DFT results

At the transition-state theory on HSE06-D3(BJ)//r²SCAN+rVV10 with a CCSD(T) cluster correction level, the reaction CH3(g) + H* → CH4(g) (abstraction by a radical) at a surface Si atom on H/Si(110) (1.25 nm² cell) (remark: r2SCAN+rVV10 missed its lab check on barriers) shows a log10 of the reaction rate per free site (s⁻¹) from the gas phase at 1 Torr and 400 °C of 3.1, a log10 of the reaction rate per free site (s⁻¹) from the gas phase at 1 Torr and 600 °C of 3.5, a log10 of the reaction rate per free site (s⁻¹) from the gas phase at 1 Torr and 800 °C of 3.7 and a log10 of the reaction rate per free site (s⁻¹) from the gas phase at 1 Torr and 1000 °C of 3.9. According to transition-state theory on RPBE//r²SCAN+rVV10, the etch step (*Ge)2(*GeCl)GeCl + H2O(g) → (*Ge)2GeCl(OH) + *GeHCl (H2O breaking the Ge-Ge dimer bond) on Ge(100)-(2×1):Cl with one Cl per dimer atom (1.28 nm² cell) (remark: r2SCAN+rVV10 missed its lab check on barriers) has a log10 of the reaction rate per free site in s⁻¹ from the gas phase at 1 Torr and 25 °C of -27.0, a log10 of the reaction rate per free site in s⁻¹ from the gas phase at 1 Torr and 250 °C of -14.7 and a log10 of the reaction rate per free site in s⁻¹ from the gas phase at 1 Torr and 600 °C of -7.9. According to transition-state theory on r²SCAN+rVV10, the reaction O-Zr(NMe2)3* + NH3 → O-Zr(NH2)(NMe2)2* + HNMe2 (co-reactant's ligand exchange; following O-H* + Zr(NMe2)4 → O-Zr(NMe2)3* + HNMe2; the grafted Zr is bonded to one O and one OH of the surface) on α-cristobalite SiO2(101) surface with a single-silanol density of 4.9 nm⁻² (1.63 nm² cell) (remark: this method missed its lab check on barriers; a barrierless path may exist; a lower path may exist) has a log10 of the reaction rate per free site in s⁻¹ from the gas at 1 Torr and 100 °C of -2.7, a log10 of the reaction rate per free site in s⁻¹ from the gas at 1 Torr and 200 °C of -1.9, a log10 of the reaction rate per free site in s⁻¹ from the gas at 1 Torr and 300 °C of -1.3, a log10 of the reaction rate per free site in s⁻¹ from the gas at 1 Torr and 400 °C of -0.8, a log10 of the rate constant in s⁻¹ from the adsorbed state at 100 °C of -1.0 and a log10 of the rate constant in s⁻¹ from the adsorbed state at 200 °C of 1.7. According to transition-state theory on rev-vdW-DF2//r²SCAN+rVV10, the reaction SiCl2(g) + Cl* → SiCl3* (insertion in a surface bond) at a surface Si atom on Cl-covered Si0.75Ge0.25(001)-2×1, strained to the lattice of Si (−1.0%) (2.36 nm² cell) (remark: not checked against measurements; one random arrangement of the alloy) has a log10 of the reaction rate per free site in s⁻¹ from the gas at 1 Torr and 400 °C of -0.2, a log10 of the reaction rate per free site in s⁻¹ from the gas at 1 Torr and 600 °C of 0.2, a log10 of the reaction rate per free site in s⁻¹ from the gas at 1 Torr and 800 °C of 0.5, a log10 of the reaction rate per free site in s⁻¹ from the gas at 1 Torr and 1000 °C of 0.7, a log10 of the rate constant in s⁻¹ from the adsorbed state at 400 °C of 9.0 and a log10 of the rate constant in s⁻¹ from the adsorbed state at 600 °C of 9.6. According to transition-state theory on HSE06-D3(BJ)//r²SCAN+rVV10 with a CCSD(T) cluster correction, the etch step (*C)3SiH + H2O(g) → (*C)3Si(OH) + H2(g) (H2O replacing H) on 4H-SiC(0001) slab whose top-layer Si atoms are each capped with a single H (0.98 nm² cell) (remark: r2SCAN+rVV10 missed its lab check on barriers; on the hexagonally stacked one of this polytype's two terraces) has a log10 of the reaction rate per free site in s⁻¹ from the gas phase at 1 Torr and 25 °C of -26.0, a log10 of the reaction rate per free site in s⁻¹ from the gas phase at 1 Torr and 250 °C of -13.9, a log10 of the reaction rate per free site in s⁻¹ from the gas phase at 1 Torr and 600 °C of -7.4 and a log10 of the rate constant in s⁻¹ for reaction from the adsorbed state at 25 °C of -20.0. At the transition-state theory on RPBE//r²SCAN+rVV10 level, the reaction Si3H8(g) → Si2H5* + SiH3* (dissociative adsorption; Si2H5 goes to the Si atom and SiH3 to the Ge atom) at neighbouring atoms of two dimers in one row (bare Si and bare Ge) on hydrogen-passivated (2×1) reconstruction of the silicon (001) surface, outside the reaction site (2.36 nm² cell) (remark: r2SCAN+rVV10 missed its lab check on barriers; a lower path may exist) shows a log10 of the reaction rate per free site in s⁻¹ from the gas at 1 Torr and 400 °C of -3.8, a log10 of the reaction rate per free site in s⁻¹ from the gas at 1 Torr and 600 °C of -2.8, a log10 of the reaction rate per free site in s⁻¹ from the gas at 1 Torr and 800 °C of -2.1 and a log10 of the reaction rate per free site in s⁻¹ from the gas at 1 Torr and 1000 °C of -1.6. At the transition-state theory on HSE06-D3(BJ)//r²SCAN+rVV10 level, the etch step *Al + *OH + HCl(g) → *Al-Cl + H2O(g) (HCl turning OH into H2O) on AlN(10-10), with one OH on each top Al and one H on each top N (0.93 nm² cell) (remark: not checked against measurements; a higher saddle may lie on the way; the saddle covers only a later part of the step; the surface is metastable, as it has a lower form) shows a log10 of the reaction rate per free site in s⁻¹ from the gas phase at 1 Torr and 25 °C of 2.8, a log10 of the reaction rate per free site in s⁻¹ from the gas phase at 1 Torr and 250 °C of 2.4, a log10 of the reaction rate per free site in s⁻¹ from the gas phase at 1 Torr and 600 °C of 2.2, a log10(k/s⁻¹) for barrier crossing from the start of the reaction path at 25 °C of 2.0, a log10(k/s⁻¹) for barrier crossing from the start of the reaction path at 250 °C of 6.6 and a log10(k/s⁻¹) for barrier crossing from the start of the reaction path at 600 °C of 9.1. According to transition-state theory on HSE06-D3(BJ)//r²SCAN+rVV10, the ligand transfer F* + SiCl4 → Cl* + SiFCl3, which hands Cl to a top Zn atom (originally bonded to 4 F and 1 O; already with 1 Cl in place of as many F) on fluorinated hexagonal wurtzite (P6_3mc) ZnO(10-10) with 11.9 F/nm² (1.34 nm² cell) (remark: r2SCAN+rVV10 missed its lab check on barriers; the surface is metastable, as it has a lower form) has a log10 of the reaction rate per free site (s⁻¹) from the gas at 1 Torr and 150 °C of -0.4, a log10 of the reaction rate per free site (s⁻¹) from the gas at 1 Torr and 250 °C of -0.2, a log10 of the reaction rate per free site (s⁻¹) from the gas at 1 Torr and 350 °C of 0.0, a log10 of the rate constant (s⁻¹) from the adsorbed state at 150 °C of 4.5, a log10 of the rate constant (s⁻¹) from the adsorbed state at 250 °C of 5.9 and a log10 of the rate constant (s⁻¹) from the adsorbed state at 350 °C of 6.8. According to transition-state theory on RPBE//r²SCAN+rVV10, the reaction GeH4(g) + Cl* → H* + GeH3Cl(g) (exchange with a surface group; the two bonds swap partners) at a surface Sn atom next to Ge on Ge(001)-(2×1):Cl (2.56 nm² cell) (remark: not checked against measurements) has a log10 of the reaction rate per free site in s⁻¹ from the gas at 1 Torr and 300 °C of -13.9, a log10 of the reaction rate per free site in s⁻¹ from the gas at 1 Torr and 400 °C of -11.4 and a log10 of the reaction rate per free site in s⁻¹ from the gas at 1 Torr and 500 °C of -9.6. According to transition-state theory on RPBE//r²SCAN+rVV10, the reaction O-AlEt2* + H2O → O-AlEt(OH)* + C2H6 (co-reactant's ligand exchange; following O-H* + AlEt3 → O-AlEt2* + C2H6; the grafted Al is bonded to one O and one OH of the surface) on amorphous InGaZnO4 with 6.9 OH per nm² (1.16 nm² cell) (remark: r2SCAN+rVV10 missed its lab check on barriers; one patch of a glass that a learned potential made; the reference surface relaxed to a lower form) has a log10 of the reaction rate per free site in s⁻¹ from the gas at 1 Torr and 100 °C of -8.1, a log10 of the reaction rate per free site in s⁻¹ from the gas at 1 Torr and 200 °C of -6.2, a log10 of the reaction rate per free site in s⁻¹ from the gas at 1 Torr and 300 °C of -4.9 and a log10 of the reaction rate per free site in s⁻¹ from the gas at 1 Torr and 400 °C of -4.0. At the transition-state theory on ωB97M-V//r²SCAN+rVV10 level, the etch step CF3I(g) → CF3 (on 1 Hf and 1 O) + I (on 1 Hf) (CF3I breaking its C-I bond) on clean amorphous HfO2 surface (1.19 nm² cell) (remark: not checked against measurements; one patch of a glass that a learned potential made) shows a log10 of the reaction rate per free site (s⁻¹) from the gas at 1 Torr and 250 °C of -10.9, a log10 of the reaction rate per free site (s⁻¹) from the gas at 1 Torr and 600 °C of -5.9, a log10 of the rate constant (s⁻¹) from the adsorbed state at 25 °C of -23.1, a log10 of the rate constant (s⁻¹) from the adsorbed state at 250 °C of -7.9 and a log10 of the rate constant (s⁻¹) from the adsorbed state at 600 °C of 0.3. According to transition-state theory on r²SCAN+rVV10, the reaction N-AlMe2* + NH3 → N-AlMe(NH2)* + CH4 (co-reactant's ligand exchange; following N-H* + AlMe3 → N-AlMe2* + CH4; the grafted Al is bonded to one N and two NH2 of the surface) on β-Si3N4(0001) with 6.0 NH2 and 6.0 NH per nm² (1.50 nm² cell) (remark: this method missed its lab check on barriers) has a log10 of the reaction rate per free site in s⁻¹ from the gas at 1 Torr and 100 °C of -15.2, a log10 of the reaction rate per free site in s⁻¹ from the gas at 1 Torr and 200 °C of -11.5, a log10 of the reaction rate per free site in s⁻¹ from the gas at 1 Torr and 300 °C of -9.1, a log10 of the reaction rate per free site in s⁻¹ from the gas at 1 Torr and 400 °C of -7.4, a log10 of the rate constant in s⁻¹ from the adsorbed state at 100 °C of -9.7 and a log10 of the rate constant in s⁻¹ from the adsorbed state at 200 °C of -5.1. At the transition-state theory on r²SCAN+rVV10 level, the ligand transfer F* + SiCl(CH3)3 → Cl* + SiF(CH3)3, which hands Cl to a top La atom (originally bonded to 9 F) on LaF3(0001) (1.33 nm² cell) (remark: this method missed its lab check on barriers) shows a log10 of the reaction rate per free site (s⁻¹) from the gas at 1 Torr and 150 °C of -2.6, a log10 of the reaction rate per free site (s⁻¹) from the gas at 1 Torr and 250 °C of -2.2, a log10 of the reaction rate per free site (s⁻¹) from the gas at 1 Torr and 350 °C of -1.9, a log10 of the rate constant (s⁻¹) from the adsorbed state at 150 °C of 2.5, a log10 of the rate constant (s⁻¹) from the adsorbed state at 250 °C of 4.1 and a log10 of the rate constant (s⁻¹) from the adsorbed state at 350 °C of 5.2. According to transition-state theory on RPBE//r²SCAN+rVV10, the reaction O-H* + InCp → O-In* + CpH (first ligand exchange) on OH-covered bixbyite In2O3(111), bridging OH site density 3.4 per nm² (1.78 nm² cell) (remark: r2SCAN+rVV10 missed its lab check on barriers; a higher saddle may lie on the way; a lower path may exist) has a log10 of the reaction rate per free site in s⁻¹ from the gas at 1 Torr and 300 °C of -5.3, a log10 of the reaction rate per free site in s⁻¹ from the gas at 1 Torr and 400 °C of -4.2, a log10 of the rate constant in s⁻¹ from the adsorbed state at 100 °C of -3.6, a log10 of the rate constant in s⁻¹ from the adsorbed state at 200 °C of -0.1, a log10 of the rate constant in s⁻¹ from the adsorbed state at 300 °C of 2.3 and a log10 of the rate constant in s⁻¹ from the adsorbed state at 400 °C of 3.9.